First-principles data

Within optB88-vdW//rev-vdW-DF2, an adlayer of NH2 on Si-terminated CoSi2(111) (1.12 nm² cell) (remark: not checked against measurements; the surface itself rearranges; at best metastable in rev-vdW-DF2) is found to have an E$_{form}$ per adsorbate (mean, 13.5 nm⁻², reference states NH$_3$(g), H$_2$(g)) of -0.35 eV.
SiCl adlayer/C49-TiSi$_2$(021) (Si-terminated, a < c < b) (1.36 nm² cell) was studied in RPBE//rev-vdW-DF2 (remark: not checked against measurements), where its adsorbate formation energy, averaged over all adsorbates at 0.7/nm², with respect to SiH$_4$(g), HCl(g) and H$_2$(g) equals -1.09 eV, its adsorbate formation energy, averaged over all adsorbates at 3.7/nm², with respect to SiH$_4$(g), HCl(g) and H$_2$(g) equals -0.86 eV, its adsorbate formation energy, averaged over all adsorbates at 7.4/nm², with respect to SiH$_4$(g), HCl(g) and H$_2$(g) equals -0.69 eV, its adsorbate formation energy, averaged over all adsorbates at 8.8/nm², with respect to SiH$_4$(g), HCl(g) and H$_2$(g) equals -0.45 eV and its adsorbate formation energy, averaged over all adsorbates at 11.1/nm², with respect to SiH$_4$(g), HCl(g) and H$_2$(g) equals -0.24 eV.
an atomic N adlayer on the Sc/Si-terminated ScSi(010) surface (c < a < b) (1.16 nm² cell) was studied in r2SCAN+rVV10//rev-vdW-DF2 (remark: not checked against measurements), where its E$_f$ per adsorbate at 0.9 nm⁻² (average, referenced to N$_2$(g)) equals -0.96 eV.
Within r2SCAN+rVV10//rev-vdW-DF2, an adlayer of atomic Al on Ir(100) (1.19 nm² cell) (remark: not checked against measurements) is found to have an adsorbate formation energy averaged over the layer, 11.8 nm⁻², taking Al(s) as the zero of energy for Al of -1.68 eV and an adsorbate formation energy averaged over the layer, 13.4 nm⁻², taking Al(s) as the zero of energy for Al of -1.52 eV.
Within r2SCAN+rVV10//rev-vdW-DF2, the (110) facet of CoAl, Al/Co-terminated, with adsorbed CN (0.91 nm² cell) (remark: not checked against measurements; the surface itself rearranges; at best metastable in rev-vdW-DF2; the slab's lower magnetic state isn't used) is found to have an adsorbate formation energy, averaged over all adsorbates at 9.9/nm², with respect to CH$_4$(g), NH$_3$(g) and H$_2$(g) of 2.71 eV.
Within optB88-vdW//rev-vdW-DF2, a layer of surface-bound CHC on (010)-oriented NiSi with nickel–silicon termination (unit cell with b < a < c) (1.16 nm² cell) (remark: not checked against measurements; the surface itself rearranges; at best metastable in rev-vdW-DF2; may be far too high, as forms that rebuild the surface were set aside) is found to have an E$_{form}$ per adsorbate (mean, 12.1 nm⁻², reference states CH$_4$(g), H$_2$(g)) of 3.97 eV.
Within r2SCAN+rVV10//rev-vdW-DF2, acac-covered Mo(111) (1.55 nm² cell, acac: acetylacetonate) (remark: not checked against measurements; lies above a mixture of thinner and denser layers in rev-vdW-DF2) is found to have an adsorbate formation energy, averaged over all adsorbates at 1.3/nm², with respect to CH$_4$(g), H$_2$O(g) and H$_2$(g) of 2.59 eV.
Within RPBE//rev-vdW-DF2, surface-bound CN on the Si-terminated (112) plane of tetragonal-phase MoSi$_2$ (1.24 nm² cell) (remark: not checked against measurements; the surface itself rearranges; may be far too high, as forms that rebuild the surface were set aside) is found to have an adsorbate formation energy, averaged over all adsorbates at 11.3/nm², with respect to CH$_4$(g), NH$_3$(g) and H$_2$(g) of 3.40 eV.
the SiCl adlayer on the Si-terminated ZrSi$_2$(021) surface (c < a < b) (0.92 nm² cell) was studied in optB88-vdW//rev-vdW-DF2 (remark: not checked against measurements; lies above a mixture of thinner and denser layers in rev-vdW-DF2), where its adsorbate formation energy, averaged over all adsorbates at 4.4/nm², with respect to SiH$_4$(g), HCl(g) and H$_2$(g) equals -1.26 eV.
Within optB88-vdW//rev-vdW-DF2, an adlayer of N(CH3)2 on Al-terminated γ-TiAl(110) (1.37 nm² cell) (remark: not checked against measurements; the surface itself rearranges; at best metastable in rev-vdW-DF2; may be far too high, as forms that rebuild the surface were set aside) is found to have an adsorbate formation energy, averaged over all adsorbates at 7.3/nm², with respect to CH$_4$(g), NH$_3$(g) and H$_2$(g) of 1.95 eV.
an adlayer of CH on Cu(111) (0.9 nm² cell) was studied in optB88-vdW//rev-vdW-DF2 (remark: the surface itself rearranges), where its E$_{form}$ per adsorbate (mean, 6.7 nm⁻², reference states CH$_4$(g), H$_2$(g)) equals 2.44 eV and its E$_{form}$ per adsorbate (mean, 10.0 nm⁻², reference states CH$_4$(g), H$_2$(g)) equals 2.60 eV.
Within RPBE//rev-vdW-DF2, Co/Si-terminated CoSi(100) with additional Co adatoms on top (1.17 nm² cell) (remark: not checked against measurements; at best metastable in rev-vdW-DF2; lies above a mixture of thinner and denser layers in rev-vdW-DF2; may be far too high, as forms that rebuild the surface were set aside) is found to have an adsorbate formation energy averaged over the layer, 15.4 nm⁻², taking Co(s) as the zero of energy for Co of 0.43 eV.